Ga2CaSi2 [I4/mmm]
functional: GGA-PBE
remark: doubtful: the cell and its end members may not have kept one structure
enthalpy of mixing ΔH_mix from the C2/m end members CaGa4 and CaSi4: 64.19 meV/atom